DFT results

Q: What does r2SCAN give for the (101) facet of tetragonal ordered TiIn$_{0.8}$Ga$_{0.2}$ [P4/mmm] (thickness t = 11.6 Å)?
A: The mean distance to the closest neighbouring atom is 2.806 Å, the film thickness t from the outermost nuclear positions is 10.95 Å and the smallest interatomic separation is 2.589 Å.

Task: estimate the r2SCAN result for the (110) surface of YPtGa4 [Cmcm] (4.1 Å film).
Answer: mean distance to the closest neighbouring atom 2.538 Å, film thickness t from the outermost nuclear positions 2.688 Å and smallest interatomic separation 2.462 Å

Task: estimate the HSE06 result for the (010) surface of InGa2Al2Sb5 [Cm] (6.6 Å film).
Answer: mean distance to the closest neighbouring atom 2.671 Å, film thickness t from the outermost nuclear positions 5.129 Å and smallest interatomic separation 2.638 Å

Task: estimate the r2SCAN result for the (110) facet of orthorhombic La$_2$Rh$_2$Ga intermetallic [Cmce] (thickness t = 7.6 Å).
Answer: mean distance to the closest neighbouring atom 2.557 Å, film thickness t from the outermost nuclear positions 6.790 Å and smallest interatomic separation 2.446 Å

Task: estimate the r2SCAN result for the (010) facet of monoclinic Pb$_5$SnS$_6$ (lead tin sulfide) [C2/m] (thickness t = 12.5 Å).
Answer: mean distance to the closest neighbouring atom 2.718 Å, film thickness t from the outermost nuclear positions 10.86 Å and smallest interatomic separation 2.622 Å

Q: What does r2SCAN give for the (110) facet of tetragonal MgTa$_4$Rh$_5$ intermetallic [P4/mmm] (thickness t = 8.2 Å)?
A: The mean distance to the closest neighbouring atom is 2.642 Å, the film thickness t from the outermost nuclear positions is 6.941 Å and the smallest interatomic separation is 2.547 Å.

Task: estimate the r2SCAN result for the (110) facet of tetragonal ordered Ta$_{0.5}$Nb$_{0.5}$W [P4/mmm] (thickness t = 4.5 Å).
Answer: mean distance to the closest neighbouring atom 2.658 Å, film thickness t from the outermost nuclear positions 2.237 Å and smallest interatomic separation 2.651 Å

Q: What does r2SCAN give for the (110) surface of Ga2GeBi [I-42d] (8.5 Å film)?
A: The mean distance to the closest neighbouring atom is 2.498 Å, the film thickness t from the outermost nuclear positions is 7.394 Å and the smallest interatomic separation is 2.395 Å.

Task: estimate the r2SCAN result for the (110) facet of tetragonal Hf$_5$CoZn$_4$ intermetallic [P4/mmm] (thickness t = 4.6 Å).
Answer: mean distance to the closest neighbouring atom 2.676 Å, film thickness t from the outermost nuclear positions 2.611 Å and smallest interatomic separation 2.437 Å

Q: What does PBEsol give for a (110) slab of MgLaNiAl intermetallic (thickness t ≈ 8 Å (ordered-cell indices), In substitution at the outermost Al sites)?
A: The mean distance to the closest neighbouring atom is 2.525 Å, the out-of-plane distance between the outermost atoms is 7.054 Å and the minimum distance d$_{min}$ from a substitution site to any atom in the rest of the slab is 2.583 Å.

Q: What does r2SCAN give for the (110) facet of tetragonal ScHfN$_2$ (scandium hafnium nitride) [P4/mmm] (thickness t = 4.5 Å)?
A: The mean distance to the closest neighbouring atom is 2.187 Å, the film thickness t from the outermost nuclear positions is 2.244 Å and the smallest interatomic separation is 2.156 Å.

Task: estimate the r2SCAN+D3(BJ) result for a 2D form of monoclinic TaWMo$_3$S$_{10}$ (tantalum tungsten molybdenum sulfide) [Cm] (1 monolayer).
Answer: mean distance to the closest neighbouring atom 2.407 Å, out-of-plane distance between the outermost atoms 3.121 Å, lattice constant a 3.212 Å and lattice constant b 27.84 Å

Task: estimate the r2SCAN result for the (010) surface of TiIr2 [Cmmm] (17.7 Å film).
Answer: mean distance to the closest neighbouring atom 2.668 Å, film thickness t from the outermost nuclear positions 15.75 Å and smallest interatomic separation 2.631 Å

Task: estimate the r2SCAN+rVV10 result for a 2D form of monoclinic FeTa$_2$S$_6$ (iron tantalum sulfide) [C2/m] (2-layer).
Answer: mean distance to the closest neighbouring atom 2.351 Å, out-of-plane distance between the outermost atoms 9.597 Å and mean interlayer spacing ⟨d⟩ 6.000 Å

Task: estimate the HSE06 result for the (11-20) surface of LiBa2AgP2 [P-6m2] (11.1 Å film).
Answer: mean distance to the closest neighbouring atom 2.717 Å, film thickness t from the outermost nuclear positions 9.186 Å and smallest interatomic separation 2.350 Å

Task: estimate the r2SCAN result for the (10-11) facet of rhombohedral Ag$_4$Sn$_2$Se$_5$ (silver tin selenide) [R-3m] (thickness t = 3.6 Å).
Answer: mean distance to the closest neighbouring atom 2.560 Å, film thickness t from the outermost nuclear positions 2.054 Å and smallest interatomic separation 2.475 Å

Q: What does rev-vdW-DF2 give for a 2D form of orthorhombic MgSn$_7$O$_8$ (magnesium tin oxide) [Amm2] (2-layer)?
A: The mean distance to the closest neighbouring atom is 2.159 Å, the out-of-plane distance between the outermost atoms is 7.248 Å and the mean interlayer spacing ⟨d⟩ is 4.847 Å.

Q: What does PBEsol give for a (110) slab of Ca$_5$PdAu$_4$ intermetallic (t ≈ 8 Å, outermost Au atoms replaced with Li)?
A: The mean distance to the closest neighbouring atom is 3.062 Å, the out-of-plane distance between the outermost atoms is 7.665 Å and the minimum distance d$_{min}$ from a substitution site to any atom in the rest of the slab is 3.219 Å.

Q: What does HSE06 give for the (100) surface of Sr4PbS5 [I4/mmm] (8.4 Å film)?
A: The mean distance to the closest neighbouring atom is 2.850 Å, the film thickness t from the outermost nuclear positions is 6.414 Å and the smallest interatomic separation is 2.769 Å.

Q: What does PBEsol give for a (10-10) slab of Zr$_6$PdSe$_2$ (zirconium palladium selenide) (thickness t ≈ 13 Å (ordered-cell indices), Ti substitution at the outermost Zr sites)?
A: The mean distance to the closest neighbouring atom is 2.713 Å, the out-of-plane distance between the outermost atoms is 10.76 Å and the minimum distance d$_{min}$ from a substitution site to any atom in the rest of the slab is 2.698 Å.

Task: estimate the r2SCAN result for the (010) facet of orthorhombic Pd$_3$Te$_2$ (palladium telluride) [Ibam] (thickness t = 5.5 Å).
Answer: mean distance to the closest neighbouring atom 2.655 Å, film thickness t from the outermost nuclear positions 3.315 Å and smallest interatomic separation 2.639 Å

Q: What does PBEsol give for a (0001) slab of Ru$_2$IrO$_6$ (ruthenium iridium oxide) (~8 Å thick ({111} of the parent cubic lattice), outermost O replaced by S)?
A: The mean distance to the closest neighbouring atom is 2.118 Å, the out-of-plane distance between the outermost atoms is 8.020 Å and the minimum distance d$_{min}$ from a substitution site to any atom in the rest of the slab is 2.203 Å.

Q: What does r2SCAN give for the (100) facet of orthorhombic NbAu intermetallic [Cmme] (thickness t = 7.2 Å)?
A: The mean distance to the closest neighbouring atom is 2.766 Å, the film thickness t from the outermost nuclear positions is 6.096 Å and the smallest interatomic separation is 2.699 Å.

Task: estimate the HSE06 result for the (100) facet of tetragonal BeHg$_3$Te$_4$ (beryllium mercury telluride) [I-42m] (thickness t = 12.6 Å) (remark: doubtful: the cells may differ in a second way, such as a distortion that only some of them made, so their differences needn't come from the stated change).
Answer: mean distance to the closest neighbouring atom 2.686 Å, film thickness t from the outermost nuclear positions 13.59 Å and smallest interatomic separation 2.431 Å

Task: estimate the r2SCAN result for the (100) facet of tetragonal YSc$_4$N$_5$ (yttrium scandium nitride) [I4/m] (thickness t = 7.2 Å).
Answer: mean distance to the closest neighbouring atom 2.110 Å, film thickness t from the outermost nuclear positions 6.332 Å and smallest interatomic separation 2.003 Å

Task: estimate the PBEsol result for a (11-20) film of Mn2FeCo (about 7 Å thick, with Ti for the outermost Mn) (remark: doubtful).
Answer: mean distance to the closest neighbouring atom 2.346 Å, out-of-plane distance between the outermost atoms 6.669 Å and minimum distance d$_{min}$ from a substitution site to any atom in the rest of the slab 2.300 Å

Task: estimate the HSE06 result for the (010) facet of monoclinic BeCdHgTe$_3$ (beryllium cadmium mercury telluride) [Cm] (thickness t = 6.5 Å).
Answer: mean distance to the closest neighbouring atom 2.537 Å, film thickness t from the outermost nuclear positions 4.876 Å and smallest interatomic separation 2.364 Å

Task: estimate the HSE06+D3 result for a 2D form of monoclinic ordered MoSe$_{1.5}$Te$_{0.5}$ [C2/m] (1 monolayer).
Answer: mean distance to the closest neighbouring atom 2.539 Å, out-of-plane distance between the outermost atoms 3.518 Å, lattice constant a 3.320 Å and lattice constant b 5.740 Å

Task: estimate the PBEsol result for the (101) surface of tetragonal Fe2B [I4/mcm] (4.8 Å film).
Answer: mean distance to the closest neighbouring atom 2.049 Å, film thickness t from the outermost nuclear positions 3.590 Å and smallest interatomic separation 1.987 Å

Q: What does HSE06 give for the (100) facet of monoclinic Ag$_2$BaSe$_2$SiTe$_2$ [C2] (thickness t = 11.0 Å)?
A: The mean distance to the closest neighbouring atom is 2.575 Å, the film thickness t from the outermost nuclear positions is 10.85 Å and the smallest interatomic separation is 2.264 Å.

Q: What does PBEsol give for the (0001) facet of rhombohedral NbCo$_2$Ni intermetallic [R-3m] (thickness t = 6.2 Å)?
A: The mean distance to the closest neighbouring atom is 2.512 Å, the film thickness t from the outermost nuclear positions is 4.190 Å and the smallest interatomic separation is 2.503 Å.

Task: estimate the HSE06 result for the (010) facet of monoclinic N$_2$Sc$_4$Se$_3$ [C2/m] (thickness t = 3.7 Å).
Answer: mean distance to the closest neighbouring atom 2.176 Å, film thickness t from the outermost nuclear positions 3.443 Å and smallest interatomic separation 1.965 Å